Simulation summary

Compound, System, Method, Remark, "Ideal coercive field from the steepest point of the switching energy profile, forward [MV/cm]", "Theoretical intrinsic coercivity from the steepest slope of the polarization-reversal path, backward [MV/cm]"
wurtzite-structure ZnO with 8.33% cation-site occupancy by aluminum and 4.17% charge-compensating metal-site vacancies, "zero external stress, single Zn42Al4O48 SQS cell, concerted ferroelectric switching via layered hexagonal geometry", PBEsol, the same calculation in r2SCAN+rVV10 missed its lab check; real films switch at far lower fields, 17.4, 16.5